First-principles data

Formula & Case & Functional & Remark & Result \\
\hline
diffusion of the pair of substitutional Ge and a vacancy on Si sites along the Σ5 (001) twist grain boundary in diamond-cubic Si & charge 0 & r²SCAN & not checked against measurements & barrier height for diffusive migration along [310] 2.15 eV; lowest-direction migration energy relative to bulk 1.64 eV; migration barrier in the easiest direction minus the bulk's, plus the segregation energy -0.77 eV \\
Hf(NMe2)4 adsorbed on bare monoclinic ZrO2(001) & coverage 0.93 per nm², intact & r2SCAN+rVV10 & not checked against measurements; partly dissociated, with a bond stretched by over 18%; the clean slab may have lower forms & adsorbate binding energy E$_{b}$ (more negative = stronger binding) -4.70 eV \\